Simulation summary

According to HISS, the (010) surface of In4GaTe5 [Immm] (12.3 Å film) has a work function of 4.56 eV.
At the r2SCAN+SOC level, the (100) facet of CaZnGa3 [I4mm, no. 107] (4.1 Å thick) shows a work function of 4.09 eV.